Simulation summary

| crystal | system | theory | mean length of its Hf-O bonds to the surface before the kick [Å] | Hf–Cl bond length to the surface before the recoil [Å] | Cl–Hf bond length to the surface before the recoil [Å] | Hf–Cl distance inside the group before the recoil kick [Å] | pre-recoil total Bader charge of the fragment [e] | Bader partial charge on the recoil hafnium atom before it is kicked [e] |
|---|---|---|---|---|---|---|---|---|
| HfO2(-111) (monoclinic), bare then modified, O ⟶ 2 Cl at 0.8 nm⁻² | recoil ejection of HfCl from the surface, HfCl (bridging ligands included) kicked normal to and out of the surface, 5 Hf-O, 1 Hf-Cl and 1 Cl-Hf bonds to the surface, Hf lying 1.77 Å below the top atom, 1.31 nm² lateral cell, 0 K | r²SCAN | 2.12 | 2.96 | 2.67 | 2.56 | 1.92 | 2.61 |